Calculated properties

compound, symmetry, theory, states at the Fermi level [per eV per atom]
Mn4Co11Ga5, R-3m, DFT (r2SCAN), 0.44